- BiNi2InO6 (space group R3): DFT-r2SCAN Curie temperature 150 K, magnetic transition temperature from mean-field theory (MFT) 207 K, θ_CW -215 K, bandwidth of the spin-wave dispersion 59 meV
- K3Mn2O8 (space group R-3m): DFT-r2SCAN Curie temperature 63 K, magnon stiffness 323 meV Å², exchange stiffness A 0.65 pJ/m
- Sr4SnRuO8 (space group P4/mmm): DFT-r2SCAN Curie temperature 77 K
- Ag2MnBr6 (space group Pnnm): DFT-r2SCAN Curie temperature 194 K, magnetic transition temperature from mean-field theory (MFT) 219 K, θ_CW 219 K, bandwidth of the spin-wave dispersion 43 meV
- RhPt2Au (space group P4/mmm): DFT-r2SCAN Curie temperature 502 K
- CuMnFeO4 (space group P4_122): DFT-r2SCAN Curie temperature 119 K, magnetic transition temperature from mean-field theory (MFT) 205 K, θ_CW -154 K, bandwidth of the spin-wave dispersion 64 meV, magnon stiffness 75 meV Å², exchange stiffness A 0.82 pJ/m
- AgFeCr4Se8 (space group F-43m): DFT-r2SCAN Curie temperature 265 K, magnetic transition temperature from mean-field theory (MFT) 438 K, θ_CW -180 K, bandwidth of the spin-wave dispersion 112 meV, magnon stiffness 214 meV Å², exchange stiffness A 2.0 pJ/m
- NiIr3 (space group P4/mmm): DFT-r2SCAN Curie temperature 62 K, magnetic transition temperature from mean-field theory (MFT) 69 K, θ_CW 69 K, bandwidth of the spin-wave dispersion 156 meV, magnon stiffness 745 meV Å², exchange stiffness A 2.4 pJ/m
- CsInNbCl6 (space group C2/c): r2SCAN+rVV10 Curie temperature 5.7 K, magnetic transition temperature from mean-field theory (MFT) 9.0 K, bandwidth of the spin-wave dispersion 9.5 meV, magnon stiffness 25 meV Å², exchange stiffness A 0.04 pJ/m
- ScNi4Au (space group F-43m): DFT-r2SCAN Curie temperature 113 K
- Eu3P6O6N8 (space group P-3): r2SCAN+U Curie temperature 0.45 K, magnetic transition temperature from mean-field theory (MFT) 0.73 K, θ_CW 0.72 K, bandwidth of the spin-wave dispersion 0.12 meV
- Nb3Mo2Fe (space group Cmmm): DFT-r2SCAN Curie temperature 538 K, magnetic transition temperature from mean-field theory (MFT) 688 K, θ_CW 688 K, bandwidth of the spin-wave dispersion 456 meV, magnon stiffness 1370 meV Å², exchange stiffness A 7.7 pJ/m
- CoPt2O6 (space group P-31m): DFT-r2SCAN Curie temperature 226 K, magnetic transition temperature from mean-field theory (MFT) 288 K, θ_CW 288 K, bandwidth of the spin-wave dispersion 43 meV, magnon stiffness 152 meV Å², exchange stiffness A 3.2 pJ/m
- Zr5Ga3 (space group P6_3/mcm): DFT-r2SCAN Curie temperature 50 K, magnetic transition temperature from mean-field theory (MFT) 123 K, θ_CW 123 K
- V4Ru5Pd (space group P4/mmm): DFT-r2SCAN Curie temperature 109 K
- LaYGa (space group Pnma): DFT-r2SCAN Curie temperature 229 K, magnetic transition temperature from mean-field theory (MFT) 347 K, θ_CW 347 K, bandwidth of the spin-wave dispersion 534 meV
- KTl2ReBr8 (space group P2/m): DFT-r2SCAN Curie temperature 191 K, magnetic transition temperature from mean-field theory (MFT) 280 K, θ_CW 280 K, magnon stiffness 651 meV Å², exchange stiffness A 1.3 pJ/m
- V3Mn2Fe (space group P4/mmm): DFT-r2SCAN (remark: may be wrong, to judge by measurements) Curie temperature 2600 K, magnetic transition temperature from mean-field theory (MFT) 3440 K, θ_CW -6030 K, bandwidth of the spin-wave dispersion 908 meV, magnon stiffness 11600 meV Å², exchange stiffness A 68 pJ/m
- La3CuSi2 (space group Pnma): DFT-r2SCAN Curie temperature 154 K, magnetic transition temperature from mean-field theory (MFT) 344 K, θ_CW 324 K
- Sc6AlSn2 (space group P-62m): DFT-r2SCAN Curie temperature 545 K, magnon stiffness 737 meV Å², exchange stiffness A 7.0 pJ/m
- La8InBi5 (space group I-4): DFT-r2SCAN Curie temperature 188 K, magnetic transition temperature from mean-field theory (MFT) 250 K, θ_CW 250 K, bandwidth of the spin-wave dispersion 438 meV
- Zr5Ga2Al (space group I4/mcm): DFT-r2SCAN Curie temperature 243 K, magnetic transition temperature from mean-field theory (MFT) 403 K, θ_CW 403 K
- CuNiPdSe4 (space group Imma): DFT-r2SCAN Curie temperature 235 K, magnetic transition temperature from mean-field theory (MFT) 308 K, θ_CW 308 K
- YNi2SbO6 (space group R3): DFT-r2SCAN Curie temperature 97 K, magnetic transition temperature from mean-field theory (MFT) 147 K, θ_CW -153 K, bandwidth of the spin-wave dispersion 40 meV
- Y8Sn5Sb (space group I-4): DFT-r2SCAN Curie temperature 27 K, magnetic transition temperature from mean-field theory (MFT) 30 K, θ_CW 30 K, bandwidth of the spin-wave dispersion 186 meV
- Sr3EuHf4O12 (space group Pm): r2SCAN+U Curie temperature 0.69 K, magnetic transition temperature from mean-field theory (MFT) 1.7 K, θ_CW 1.7 K, bandwidth of the spin-wave dispersion 0.25 meV
- Cu4CoBr6F (space group Cm): DFT-r2SCAN Curie temperature 54 K, magnetic transition temperature from mean-field theory (MFT) 59 K, θ_CW 59 K, bandwidth of the spin-wave dispersion 21 meV
- Hf6MnTe2 (space group P-62m): DFT-r2SCAN Curie temperature 394 K
- Sr2CuRhO6 (space group I4/m): DFT-r2SCAN Curie temperature 350 K, θ_CW 312 K
- Hf4CoGa (space group I422): DFT-r2SCAN Curie temperature 126 K, magnetic transition temperature from mean-field theory (MFT) 196 K, θ_CW 196 K, bandwidth of the spin-wave dispersion 333 meV, magnon stiffness 619 meV Å², exchange stiffness A 1.2 pJ/m
- EuRu2Ge2 (space group I4/mmm): r2SCAN+U Curie temperature 54 K, magnetic transition temperature from mean-field theory (MFT) 58 K, θ_CW 58 K, bandwidth of the spin-wave dispersion 6.0 meV [measured: Curie-Weiss temperature = 62 K]
- Sr4NiFe3O12 (space group Im-3m): DFT-r2SCAN Curie temperature 705 K